Simulation summary

AlBSbP [I212121, orthorhombic] was studied in DFT (PBEsol), where its ΔE_f equals 0.06 eV/atom. Within DFT (PBEsol), TiSi [Cmmm] is found to have a ΔE_f of -0.62 eV/atom. As measured, TiSi (Pnma) has a formation enthalpy of -39.2 kcal/mol (298 K). HfTi2N3 [Immm] was studied in DFT (PBEsol), where its ΔE_f equals -1.93 eV/atom. Within rev-vdW-DF2, ordered In0.75Ga0.25Se [P3m1, trigonal] is found to have a ΔE_f of -0.49 eV/atom. In2CTe [R3m, rhombohedral] was studied in DFT (PBEsol), where its ΔE_f equals 0.50 eV/atom. TiSiGe [Fdd2, orthorhombic] was studied in DFT (PBE) (remark: doubtful: it includes the strain energy of another functional's geometry), where its ΔE_f equals -0.46 eV/atom. zeta-Fe2N-type ditungsten carbide was studied in AM05 (remark: doubtful: it includes the strain energy of another functional's geometry), where its ΔE_f equals -0.10 eV/atom. When W2C (P-3m1) is measured, the formation enthalpy is -26.4 kJ/mol (298 K). Within vdW-DF, rocksalt titanium nitride (remark: doubtful: it includes the strain energy of another functional's geometry) is found to have a ΔE_f of -1.90 eV/atom. Experimentally, it has a formation enthalpy of -338 kJ/mol (cubic, 298 K). Hf3NbTi4Si8 [Pmm2] was studied in PET-OMat-S (machine-learned potential), where its ΔE_f equals -0.46 eV/atom. Cd2Hg3Se2Te3 [Cm, monoclinic] was studied in PBE+D4 (remark: doubtful: it includes the strain energy of another functional's geometry), where its ΔE_f equals -0.24 eV/atom. Within DFT (LDA), CoNiAs2 [Pnnm, orthorhombic] (remark: doubtful: it includes the strain energy of another functional's geometry) is found to have a ΔE_f of -0.30 eV/atom. Within DFT (PBEsol), AlIn2GaP3As [P1] is found to have a ΔE_f of -0.31 eV/atom.